First-principles data

formula, space group, case, method, result
NiAgAu2In2, #156, -, PBEsol, elastic constant C33 139.7 GPa; elastic constant C44 15.54 GPa; Poisson's ratio (Hill average) 0.442; longitudinal speed of sound in a polycrystal 3.271 km/s; transverse speed of sound in a polycrystal 1.052 km/s; elastic Debye temperature 138.0 K
ordered Mg0.5Cd0.5Se, #164, -, r²SCAN, elastic constant C33 136.1 GPa; elastic constant C44 14.11 GPa; Poisson's ratio (Hill average) 0.347; longitudinal speed of sound in a polycrystal 4.192 km/s; transverse speed of sound in a polycrystal 2.030 km/s; elastic Debye temperature 242.6 K
LuF3, P63/m, on the lattice of NpF3, r²SCAN, elastic constant C33 32.21 GPa; elastic constant C44 6.27 GPa; Poisson's ratio (Hill average) 0.324; longitudinal speed of sound in a polycrystal 2.735 km/s; transverse speed of sound in a polycrystal 1.395 km/s; elastic Debye temperature 184.8 K
YScSe, P4/nmm, -, SG4, elastic constant C33 149.6 GPa; elastic constant C44 56.35 GPa; Poisson's ratio (Hill average) 0.244; longitudinal speed of sound in a polycrystal 5.102 km/s; transverse speed of sound in a polycrystal 2.967 km/s; elastic Debye temperature 354.9 K
Zr6C, #162, -, HISS, elastic constant C33 215.3 GPa; elastic constant C44 68.72 GPa; Poisson's ratio (Hill average) 0.238; longitudinal speed of sound in a polycrystal 5.759 km/s; transverse speed of sound in a polycrystal 3.379 km/s; elastic Debye temperature 402.2 K
La4InGaN2, #187, -, r²SCAN, elastic constant C33 103.8 GPa; elastic constant C44 18.69 GPa; Poisson's ratio (Hill average) 0.412; longitudinal speed of sound in a polycrystal 3.539 km/s; transverse speed of sound in a polycrystal 1.367 km/s; elastic Debye temperature 157.6 K
HfTiNi2Ge4, #99, -, PBEsol, elastic constant C33 198.1 GPa; elastic constant C44 94.09 GPa; Poisson's ratio (Hill average) 0.268; longitudinal speed of sound in a polycrystal 5.168 km/s; transverse speed of sound in a polycrystal 2.909 km/s; elastic Debye temperature 392.1 K
Hf2TaWCr8, P-4m2, -, PBEsol, elastic constant C33 347.6 GPa; elastic constant C44 92.33 GPa; Poisson's ratio (Hill average) 0.341; longitudinal speed of sound in a polycrystal 5.572 km/s; transverse speed of sound in a polycrystal 2.739 km/s; elastic Debye temperature 382.9 K
Al2TeSe, P3m1, -, rev-vdW-DF2, elastic constant C33 31.01 GPa; elastic constant C44 9.24 GPa; Poisson's ratio (Hill average) 0.242
LaGaB2O6, #148, -, r²SCAN, elastic constant C33 177.9 GPa; elastic constant C44 49.08 GPa; Poisson's ratio (Hill average) 0.343; longitudinal speed of sound in a polycrystal 6.936 km/s; transverse speed of sound in a polycrystal 3.389 km/s; elastic Debye temperature 509.5 K
Mn2N, #194, -, HSE06, elastic constant C33 732.6 GPa; elastic constant C44 207.3 GPa; Poisson's ratio (Hill average) 0.219; longitudinal speed of sound in a polycrystal 8.660 km/s; transverse speed of sound in a polycrystal 5.196 km/s; elastic Debye temperature 839.1 K
Fr3HCl2, #164, -, r²SCAN, elastic constant C33 16.45 GPa; elastic constant C44 9.46 GPa; Poisson's ratio (Hill average) 0.290; longitudinal speed of sound in a polycrystal 1.957 km/s; transverse speed of sound in a polycrystal 1.065 km/s; elastic Debye temperature 101.5 K
chalcopyrite-type CuPN2, -, -, vdW-DF2, elastic constant C33 291.1 GPa; elastic constant C44 125.3 GPa; Poisson's ratio (Hill average) 0.273; longitudinal speed of sound in a polycrystal 7.777 km/s; transverse speed of sound in a polycrystal 4.345 km/s; elastic Debye temperature 661.2 K
CsSnSbBr6, #149, -, r²SCAN, elastic constant C33 9.43 GPa; elastic constant C44 4.88 GPa; Poisson's ratio (Hill average) 0.405; longitudinal speed of sound in a polycrystal 1.932 km/s; transverse speed of sound in a polycrystal 0.773 km/s; elastic Debye temperature 74.06 K
In13C2, #166, -, PBEsol, elastic constant C33 93.04 GPa; elastic constant C44 12.74 GPa; Poisson's ratio (Hill average) 0.344; longitudinal speed of sound in a polycrystal 3.344 km/s; transverse speed of sound in a polycrystal 1.629 km/s; elastic Debye temperature 179.7 K
Y2As, #129, -, HSE06, elastic constant C33 183.5 GPa; elastic constant C44 48.26 GPa; Poisson's ratio (Hill average) 0.215; longitudinal speed of sound in a polycrystal 4.969 km/s; transverse speed of sound in a polycrystal 2.995 km/s; elastic Debye temperature 338.5 K